Simulation summary

According to GFN1-xTB (tight binding), Ni3Si (I4/mmm) (remark: doubtful: it relaxed to a cell whose proportions differ from the given one's by over 8%) has an energy relative to the Pm-3m structure of 45.35 meV/atom.
According to HSEsol, RhPt3 (Pmmm) (remark: doubtful: it includes the strain energy of another functional's geometry) has an energy relative to the Pm-3m structure of -13.12 meV/atom.
According to HISS, PtPd3 (I4/mmm) (remark: doubtful: it includes the strain energy of another functional's geometry) has an energy relative to the Pm-3m structure of 15.37 meV/atom.
At the RPA@r2SCAN level, perovskite KTaO3 (P4mm before relaxation) (remark: doubtful: it includes the strain energy of another functional's geometry) shows an energy relative to the Pm-3m structure of -0.39 meV/atom.
According to GGA-PBEsol, Mg3ZnO4 (P4/mmm) has an energy relative to the Pm-3m structure of 2.48 meV/atom.